Simulation summary

At the DFT-PBEsol level, a slab model of the (10-10) surface of AlAuNiZr (around 11 Å in thickness) shows a length of lattice vector a of 4.249 Å, a b lattice parameter of 8.300 Å, an average nearest-neighbor distance of 2.526 Å and a geometric thickness (center to center of the outermost atoms) of 9.795 Å.
According to DFT (LDA), a neutral Ge vacancy in GeSiO<sub>4</sub> (P-42<sub>1</sub>m, tetragonal) (supercell size: 24 atoms) (remark: doubtful: the moment doesn't fit the electron count, so bands are partly filled on this k-mesh) has a computed max. energy gap near E<sub>F</sub> of 2.966 eV and a computed energy of the lowest unoccupied state relative to the highest occupied state of 0.000 eV.
According to DFT (LDA), a Sc-on-Y substitution in SnPd<sub>5</sub>Y (P4/mmm, tetragonal) (x_Sc = 25%) has an electronic DOS in a window of about ±0.4 eV centered on the Fermi energy of 0.242 states/eV per atom.
At the DFT-HSE06 level, a neutral O interstitial in SrMgS2O8 (R-3) (48-atom cell) shows a largest displacement of a host atom of 0.716 Å.
According to DFT-PBEsol, a Cu-on-Mg substitution (next to 3 Ga, 2 Mg and 3 Zn) in Ga<sub>3</sub>Zn<sub>3</sub>Mg<sub>10</sub> (P-62m, hexagonal) (1 out of 20) (remark: doubtful) has a substitution energy of 0.08 eV.
According to PBEsol+DMFT, WNi4 (I4/m) has a largest long-lived d-shell local moment in the paramagnetic state of 0.094 Bohr magnetons, a largest instantaneous d-electron local moment of 1.043 Bohr magnetons and an effective mass enhancement of 1.377.
At the DFT-r2SCAN level, a (11-20)-oriented surface of SrHOBr (P6<sub>3</sub>mc, hexagonal) (6.2 Å slab) shows a computed bandgap energy of 4.66 eV.
At the BEEF-vdW level, a neutral O interstitial defect in ZnPd<sub>2</sub>CoSc<sub>4</sub> (R-3m, rhombohedral) (supercell size: 32 atoms) shows an electronic DOS in a window of about ±0.4 eV centered on the Fermi energy of 0.692 states/eV per atom.
At the DFT-r2SCAN level, a (1 0 1)-oriented surface of Al<sub>5</sub>Pd<sub>4</sub>Mn (P4/mmm, tetragonal) (11.8 Å slab) shows a net spin moment of 0.35 μ_B/atom.
According to HSEsol, a (11-20)-oriented surface of PbLiRbCl<sub>6</sub> (P312, trigonal) (9.9 Å slab) has an E<sub>vac</sub> − E<sub>VBM</sub> of 7.57 eV.
According to HISS, a neutral Te vacancy (site 2 of 2) in La<sub>8</sub>P<sub>3</sub>NTe<sub>4</sub> (R-3m, rhombohedral) (supercell size: 32 atoms) has an electronic DOS in a window of about ±0.4 eV centered on the Fermi energy of 0.369 states/eV per atom.
According to DFT-PBEsol, a (1 0 0)-oriented surface of Co<sub>3</sub>Ta (I4/mmm, tetragonal) (3.6 Å slab) has a specific surface energy of 3.07 J/m².
According to DFT-HSE06, a Ta-on-Ge substitution in Ti<sub>5</sub>Ge<sub>3</sub> (P6<sub>3</sub>/mcm, hexagonal) (1 out of 12) has an electronic DOS in a window of about ±0.4 eV centered on the Fermi energy of 0.490 states/eV per atom.
According to DFT (LDA), a (1 0 0)-oriented surface of CdNa<sub>2</sub>SiSe<sub>4</sub> (I-42m, tetragonal) (11.2 Å slab) has an E<sub>vac</sub> − E<sub>VBM</sub> of 6.04 eV.
At the DFT-r2SCAN level, a (1 0 0)-oriented surface of WSi (P4/nmm, tetragonal) (11.0 Å slab) shows an average nearest-neighbor distance of 2.548 Å, a film thickness (nucleus to nucleus) of 9.551 Å and a minimum nearest-neighbour distance of 2.490 Å.
According to N12, AlB<sub>2</sub>N<sub>3</sub> (P6<sub>3</sub>/mcm, hexagonal) (remark: doubtful: it includes the strain energy of another functional's geometry) has a formation energy of -1.01 eV/atom.
At the DFT-HSE06 level, Sb substituting for Se (next to 2 Mo and 1 W) in a sheet of WMoS2Se2 (1 in 12) (remark: doubtful) shows a WF of 5.94 eV.
According to DFT-r2SCAN, a (1 1 0)-oriented surface of RuTi<sub>5</sub> (P4/mmm, tetragonal) (6.4 Å slab) has an electronic DOS in a window of about ±0.2 eV centered on the Fermi energy of 1.334 states/eV per atom.
At the HSE12 level, a slab model of the (11-20) surface of Al<sub>2</sub>Y<sub>4</sub>La (≈8-Å-thick layer, indices in the ordered crystal's lattice basis) shows an electronic DOS in a window of about ±0.2 eV centered on the Fermi energy of 0.796 states/eV per atom.
According to TASK, a neutral Ba vacancy (site 1 of 2) in BaO<sub>2</sub> (barium dioxide) (Cmce, orthorhombic) (supercell size: 24 atoms) has a total magnetization of the cell of 2 Bohr magnetons and a maximum local spin moment of 0.340 Bohr magnetons.
According to DFT-r2SCAN, a neutral Y vacancy in SnAg<sub>3</sub>Y<sub>3</sub>Se<sub>8</sub> (R-3m, rhombohedral) (supercell size: 30 atoms) has an average displacement of first-nearest-neighbor atoms away from the defect site of 0.022 Å and a largest displacement of a host atom of 0.401 Å.
According to HSE03+SOC, a (1 0 0)-oriented surface of Hf<sub>2</sub>ScSi<sub>2</sub> (P4/mbm, tetragonal) (14.0 Å slab) has a WF of 3.71 eV.
At the r2SCAN+rVV10+SOC level, BiSr<sub>3</sub>O<sub>6</sub> (R-3, rhombohedral) shows an electronic DOS in a window of about ±0.4 eV centered on the Fermi energy of 0.968 states/eV per atom.
According to DFT-HSE06, MgO (magnesia) (Fm-3m, cubic) has a computed max. energy gap near E<sub>F</sub> of 6.594 eV and a computed energy of the lowest unoccupied state relative to the highest occupied state of 6.594 eV. When it is measured, the band gap is 7.67 eV (ground-state structure, not zinc-blende; at Γ).
According to r2SCAN+SOC, a (11-20)-oriented surface of SnPdAg<sub>2</sub> (P-6m2, hexagonal) (6.0 Å slab) has a WF of 4.35 eV.
According to AM05+U, the neutral Ra self-interstitial in FeRaLiF<sub>6</sub> (P312, trigonal) (supercell size: 27 atoms) has a total magnetization of the cell of 13 Bohr magnetons and a maximum local spin moment of 4.080 Bohr magnetons.
According to BLYP, a (11-20)-oriented surface of Al<sub>3</sub>Ni<sub>2</sub>CoRu<sub>2</sub> (R3m, rhombohedral) (6.1 Å slab) has an electronic DOS in a window of about ±0.2 eV centered on the Fermi energy of 0.932 states/eV per atom, a spin polarization around the Fermi energy of -39.75 % and a maximum local spin moment of 1.827 Bohr magnetons.
According to DFT-r2SCAN, a neutral Pd vacancy in PdK<sub>2</sub>F<sub>3</sub>Cl (Amm2, orthorhombic) (supercell size: 28 atoms) has an average displacement of first-nearest-neighbor atoms away from the defect site of 0.351 Å and a largest displacement of a host atom of 0.764 Å.
According to revTPSS, CdHg5Te6 (P31m) (remark: doubtful: it includes the strain energy of another functional's geometry) has an enthalpy of mixing ΔH<sub>mix</sub> from the P63mc end members HgTe and CdTe of 2.233 meV per atom.
According to SevenNet-0 (machine-learned potential), Sc<sub>3</sub>AsTe<sub>3</sub> (P2<sub>1</sub>/m, monoclinic) has a B<sub>0</sub> of 31 GPa.
According to r2SCAN+D3(BJ)-ATM+SOC, neutral antisite Ca on the Ga sublattice (site 2 of 3) in Ga<sub>4</sub>ZnCu<sub>3</sub>Ca<sub>2</sub> (P-4m2, tetragonal) (vs. pure elements, 30 atoms/cell) has an E<sub>f</sub> of 1.31 eV.
According to DFT-HSE06, a (1 0 0)-oriented surface of TiWO<sub>4</sub> (P2<sub>1</sub>2<sub>1</sub>2, orthorhombic) (9.3 Å slab) has a computed bandgap energy of 0.90 eV.